{"formula": "Pt4Pd", "sg": "R-3m", "xc": "SCAN", "remark": "doubtful: it includes the strain energy of another functional's geometry", "formation energy [eV/atom]": 0.00}
{"formula": "orthorhombic Hf₃TiO₈ (hafnium titanium oxide)", "sg": "Amm2, #38", "xc": "LDA+U", "calculated bandgap energy [eV]": 3.11}
{"formula": "monoclinic ZnV₂O₆ (zinc vanadium oxide)", "sg": "C2, #5", "xc": "r2SCAN", "m_e* [m0]": 3.72}
{"formula": "trigonal TiW₅N₆ (titanium tungsten nitride)", "sg": "P3̄1m, #162", "xc": "PET-OMat-S (machine-learned potential)", "G_H [GPa]": 233.7, "Hill Young's modulus E_H [GPa]": 575.2, "C11 [GPa]": 594.2, "C12 [GPa]": 255.7, "C13 [GPa]": 177.0, "C33 [GPa]": 805.3}
{"formula": "rhombohedral IrCo₃Si₄ (iridium cobalt silicide)", "sg": "R3, #146", "case": "+2% [0001] uniaxial strain, lateral dimensions fixed", "xc": "r2SCAN", "strain-induced change in total energy [meV per atom]": 5.837, "σ (uniaxial, tension positive) [GPa]": 8.048}
{"formula": "Nb2Zr2N3", "sg": "I4/mmm", "case": "+3.6% uniaxial strain along [110], other dimensions held", "xc": "PBE", "average nearest-neighbor distance [angstrom]": 2.183, "d_min(Zr–first shell) [angstrom]": 2.171, "first-shell Zr bond distance (max.) [angstrom]": 2.309}
{"formula": "Cd3SSe2", "sg": "Cm", "case": "-1.5% uniaxial strain along [001]", "xc": "r2SCAN", "first-shell Se bond distance (max.) [angstrom]": 2.671, "strain averaged over the two transverse directions [%]": 0.488}
{"formula": "zincite (ZnO)", "case": "(0001) in-plane biaxial strain of +1.5%", "xc": "WC", "strain-induced change in total energy [meV per atom]": 2.600, "avg. in-plane stress (+ = tension) [GPa]": 2.530}